Simulation summary

Li4MgO3 (Imm2), (010) facet
functional: r2SCAN
remark: on (010), nearest to Li and O
barrier to splitting gaseous H2 in r2SCAN: 0 eV
barrier to splitting adsorbed H2 in r2SCAN: 0.09 eV
transition-state energy for splitting H2 in r2SCAN: 0.00 eV